First-principles data

In4PAsSb2 (R3m) | PET-OMat-S (machine-learned potential) | softest optical mode frequency at q = 0 (negative if unstable): 24.74 cm⁻¹
Ti2TaCu3 (P3m1) | LDA | DOS near EF (about ±0.2 eV): 1.056 states/eV per atom
FeCoPtNi (Pmmm), -2.4% biaxial strain in the (010) plane | PBEsol | maximum distance from Co to its first-shell neighbors: 2.583 Å | relative change in the (010) interplanar spacing: 2.790 %
La2FeAlO6 (P4/mmm), at 20 GPa | CHGNet 0.3.0 (machine-learned potential) | cell volume per atom: 10.7 A^3/atom